Computed values

Calculations on a Zn atom (bonded to 5 O at 1.94 to 2.29 Å; 3.4 Å from the defect's centre; 0.5 Å into the amorphous InGaZnO4 from the interface) at C on O's site with added H (charge +5; 2.7 Å into the amorphous InGaZnO4 from the interface) in a stack of amorphous Al2O3 on amorphous InGaZnO4 with HSE06 (remark: one small model of the interface; includes a wider rearrangement of the stack; atoms move off their sites) yield a ground-state Zn partial charge from intrinsic atomic orbitals of 1.56 e.
Calculations on a Zn atom (bonded to 4 O at 1.92 to 2.02 Å; 4.3 Å from the defect's centre; 5.1 Å into the amorphous InGaZn4O7 from the interface) at N on O's site with added H (charge +3; spin moment 1 μB; 5.8 Å into the amorphous InGaZn4O7 from the interface) in a stack of amorphous Al2O3/amorphous InGaZn4O7 heterostructure with HSE06 (remark: one small model of the interface; includes a wider rearrangement of the stack; atoms move off their sites) yield a ground-state Zn partial charge from intrinsic atomic orbitals of 1.47 e.